r²SCAN+rVV10 gives HF adsorbed on hydroxylated monoclinic HfO2(-111), with 2.3 terminal OH and 2.3 bridging OH per nm² (coverage 0.76 per nm², reacted: split into F (on Hf) and H (on O), 1 F-H bond opened) (remark: not checked against measurements; other products may be lower) a reactive adsorption energy from the gas (negative if exothermic) of -1.87 eV.

HSE06 ΔSCF predicts that an O atom (bonded to 1 H at 0.97 Å and 3 Al at 1.91 to 1.98 Å; bonded to the added H; 1.8 Å into the amorphous Al2O3 from the interface) at interstitial H (charge +1; 1.1 Å into the amorphous Al2O3 from the interface) in a stack of amorphous Al2O3/amorphous InGaZn4O7 heterostructure (remark: atoms' shifts narrowly missed their lab check; one small model of the interface) has a core-level O 1s binding-energy shift (relative to the same atom without the defect) of 3.23 eV.

r²SCAN on r²SCAN+rVV10 geometries predicts that a Ta atom (in a molecule with no bond to the surface; bonded to 5 N) of intact adsorbed Ta(NMe2)5 on amorphous SiO2 bearing 4.1 OH groups per square nanometer (surface coverage 0.69 nm⁻²) (remark: one small patch, and a learned potential made the glass; the surface is metastable, as it has a lower form; at best metastable, as a reacted form is lower) has a Bader charge of Ta (ground state) of 2.53 e, a Bader charge of Ta (with the core hole, counting its charge) of 2.23 e and an adsorbate's gain of Bader electrons with the core hole (which overstates the charge transfer) of 0.06.

ωB97M-V//r²SCAN+rVV10 gives the reaction GeCl2(g) + H* → GeHCl2* (insertion in a surface bond) at a surface Ge atom on H-passivated Ge(110) (lateral cell area of 1.36 nm²) (remark: not checked against measurements) an adsorption energy before reaction (negative if bound) of -0.48 eV and a reaction energy (from the separated reactants to the product) of -1.00 eV.

r²SCAN-D4//ωB97X-D3(BJ) gives the removal of one chlorine atom from an isolated InCl2Br molecule to leave InClBr (remark: not checked against measurements) a bond dissociation energy at 0 K of 3.59 eV.

rev-vdW-DF2//r²SCAN+rVV10 predicts that the reaction SiMe3(NMe2) → SiMe3* + NMe2* (dissociative adsorption) on monoclinic-phase WO3(001) with no adsorbates (lateral cell area of 1.08 nm²) (remark: r2SCAN+rVV10 missed its lab check on barriers; a structure isn't fully relaxed; the path was followed in a higher electronic state) has a reverse barrier of 1.53 eV.

PBEsol on r²SCAN geometries gives Al substituted at the Ta position in non-crystalline TaC (sample mean, one value per site) (remark: not checked against measurements; a learned potential made the glass) a substitution energy (against bulk Al and bulk Ta) of 1.86 eV.

HSE06 ΔSCF on r²SCAN+rVV10 geometries predicts that a surface In atom (bonded to 4 O, and to Cl of the adsorbate; 1.1 Å below the adsorbate-free surface's top heavy atom) beside intact adsorbed GaCl3 on bare, unpassivated amorphous InGaZnO4 (surface coverage 0.86 nm⁻²) (remark: its lab check passed, but had no case like this; one small patch, and a learned potential made the glass; partly dissociated, with a bond stretched by over 18%) has a core-level In 3d5/2 binding-energy shift (relative to the substrate's own line) of 0.05 eV.

PBEsol ΔSCF on r²SCAN+rVV10 geometries predicts that an O atom (bonded to H, and to Al and 2 Ru of the surface) of intact adsorbed OH on bare, unpassivated (110) RuAl (surface coverage 1.00 nm⁻²) (remark: not checked against measurements) has a core-level O 1s binding-energy shift (relative to O bonded to 2 H in gaseous H2O, after adding the adsorbate-free surface's work function) of -2.82 eV.

r²SCAN+rVV10//rev-vdW-DF2 gives the elementary step MoOCl3* + H* → MoOCl2* + HCl* on Mo(110) (remark: this method puts whole depositions too far uphill) a reaction energy (each species adsorbed separately) of 2.39 eV.

rev-vdW-DF2 on r²SCAN+rVV10 geometries gives one H2O molecule in hydrogenated amorphous carbon (a-C:H, 36 at.% H, C96H54 cell) (migration bottleneck of one amorphous cell, 28 C in the ring, nearest atom of the unperturbed glass 1.41 Å from the centre, shortest contact H···C = 1.91 Å) (remark: not checked against measurements; the glass is a bond-switching model; for the intact gas, which may also react with the glass) a barrier to permeation (highest point of the easiest path through the glass, relative to the free gas) of 1.06 eV and a barrier to diffusion (highest point of the easiest path through the glass, relative to the lowest site) of 1.42 eV.

r²SCAN+rVV10//rev-vdW-DF2 gives SiClI2 adsorbed at the (011) face of IrSi with Si termination (axis convention b < a < c) (remark: the same calculation in rev-vdW-DF2 missed its lab check; some starts fell apart, so it may be short-lived) a formation energy (against HCl(g), SiH4(g), HI(g) and H2(g)) of -4.39 eV.

r²SCAN+rVV10 gives wurtzite-type Zn0.67Mg0.33O containing 4.17 at.% substitutional sulfur on an anion basis (zero stress, one Zn32Mg16O46S2 special quasirandom structure (SQS)) (remark: not checked against measurements) a longitudinal sound speed along c at open circuit of 6.79 km/s.

rev-vdW-DF2//r²SCAN+rVV10 gives WF6 adsorbed at the a-Al2O3 surface with an F density of 7.2 per nm² (molecular adsorption, coverage 0.90 nm⁻²) (remark: not checked against measurements; one small patch, and a learned potential made the glass; the surface is metastable, as it has a lower form; a bond of the surface opens) an adsorption energy (negative if bound) of -1.59 eV.

scalar-relativistic r²SCAN predicts that the Lu–Hf pair (neutral atoms, isolated) (lowest unrestricted SCF solution located) has an expectation value of S² (0.9 Å apart) of 0.76, an expectation value of S² (1 Å apart) of 0.76, an expectation value of S² (1.1 Å apart) of 0.76, an expectation value of S² (1.2 Å apart) of 3.76, an expectation value of S² (1.3 Å apart) of 3.76 and an expectation value of S² (1.4 Å apart) of 3.76.

r²SCAN with HSE06 band edges predicts that the point defect Ag_Zn in zincite (ZnO) (remark: a further charge may be stable; this method missed its lab check) has a highest stable charge of 0.00 e and a lowest stable charge of -1 e.

r²SCAN gives cubic Pt in #225 (pure shear stress on the (001) plane in the [110] direction) (remark: a lower, probably false magnetic state was set aside; past the first instability in r2SCAN) a volume change (at 7% shear strain) of 0.4 %, a volume change (at 10.5% shear strain) of 0.8 %, a volume change (at 11.4% shear strain) of 0.9 %, a volume change (at 12.2% shear strain) of 1.1 %, a volume change (at 14% shear strain) of 1.4 % and a volume change (at 15.8% shear strain) of 1.7 %.

a collision-limit estimate on CCSD(T)//PBE0-D3(BJ) predicts that the gas-phase reaction W(iBu)Cl5 → WCl5 + iBu (remark: not checked against measurements; spin-orbit coupling is treated only roughly) has a log10 of an upper bound on the high-pressure rate constant in s⁻¹ (200 °C) of 8.9, a log10 of an upper bound on the high-pressure rate constant in s⁻¹ (300 °C) of 10.9 and a log10 of an upper bound on the high-pressure rate constant in s⁻¹ (400 °C) of 12.3.

ωB97M-V//r²SCAN+rVV10 gives the reaction Si-H* + Si(nPr)(OMe)3 → Si-OMe* + SiH(nPr)(OMe)2 (Si(nPr)(OMe)3 = trimethoxy(propyl)silane) on Si(100)-(2×1), with one H on each dimer atom (1.18 nm² cell) (remark: not checked against measurements) a reaction energy (from the separated reactants to the adsorbed products) of -0.20 eV, a reaction energy (from the separated reactants to the separated products) of 0.32 eV and a desorption energy of the gaseous product of 0.52 eV.

transition-state theory on r²SCAN+rVV10 (no better than guessing on published processes) predicts that the initial uptake of tricarbonyl(1,3-cyclohexadiene)ruthenium with no inhibitor on TiN(111) bearing a full monolayer of O on the next N sites, one third of them capped with H, vs. amorphous SiO2 at 4.1 OH/nm² (P_prec = 10 Pa) (remark: this method missed its lab check on sticking probabilities; first steps on ideal surfaces, not a film's selectivity; one patch of a glass that a learned potential made; the limits are for a further step that takes 1 s or no time; the slab has a lower form; this approach missed its lab check on selectivity; uptake on SiO2 may be too low) has a lower limit of log10 of the uptake rate on oxidised TiN over that on SiO2 (150 °C) of -9.9, a lower limit of log10 of the uptake rate on oxidised TiN over that on SiO2 (250 °C) of -7.6, a lower limit of log10 of the uptake rate on oxidised TiN over that on SiO2 (350 °C) of -6.0, a upper limit of log10 of the uptake rate on oxidised TiN over that on SiO2 (150 °C) of -2.1, a upper limit of log10 of the uptake rate on oxidised TiN over that on SiO2 (250 °C) of 1.1 and a upper limit of log10 of the uptake rate on oxidised TiN over that on SiO2 (350 °C) of 1.0.

LAK on r²SCAN geometries gives Si-doped InAs (F-43m, 5.6×10²⁰ cm⁻³, 3.12% of As sites substituted) (periodically repeated neutral impurity, at the pure host's r2SCAN+rVV10 lattice constants, SOC not included) (remark: the same calculation in HSE06 missed its lab check) a calculated change in the band gap (undoped host with as many holes in jellium) of 0.005 eV, a rise of the absorption edge (undoped host with as many holes in jellium) of 0.357 eV, an optical effective mass (undoped host with as many holes in jellium) of 0.492 m_e and a unscreened plasma energy (undoped host with as many holes in jellium) of 1.25 eV.

rev-vdW-DF2 predicts that CH2CHCHCH2 adlayer on the Ir(211) surface (lateral cell area: 1.09 nm²) (remark: a forced packing, past saturation) has a work function (4.6 per nm²) of 4.10 eV, a mean Bader charge per adsorbate (4.6 per nm²) of -0.26 e, a work function (5.5 per nm²) of 3.85 eV and a mean Bader charge per adsorbate (5.5 per nm²) of -0.23 e.

r²SCAN+rVV10 gives ZnMe2 adsorbed on bare CoSi2(111), ending in a Si-Co-Si trilayer (molecular adsorption, coverage 0.91 nm⁻²) (remark: at best metastable, as a reacted form is lower in r2SCAN+rVV10) a deformation energy of the surface of 0.00 eV, a deformation energy of the adsorbate of 0.04 eV, an interaction energy of the deformed adsorbate and surface of -0.48 eV and a nonlocal dispersion term of the adsorption energy of -0.27 eV.

HSE06 on r²SCAN geometries gives R3m InGaZnO4 with 25% of the In atoms replaced by Ta (3.1×10²¹ cm⁻³) (non-SOC calculation, crystal with distinct Ga and Zn layers, ordered array of charge-neutral dopants, undoped lattice constants from r2SCAN) (remark: not checked against measurements) a calculated band gap of the undoped host of 2.996 eV.